Simulation summary

| compound | space group | case | theory | result |
|---|---|---|---|---|
| NiCo2W | P4/mmm | +2.4% uniaxial strain along [001], other dimensions held | DFT-r2SCAN | mean NN distance 2.538 Å; minimum first-shell distance around Ni 2.538 Å; maximum distance from Ni to its first-shell neighbors 2.563 Å |
| Si3As4 | P-43m | -4.5% uniaxial strain along [111], other dimensions held | DFT-r2SCAN | mean NN distance 2.350 Å; minimum first-shell distance around As 2.343 Å; maximum distance from As to its first-shell neighbors 2.392 Å |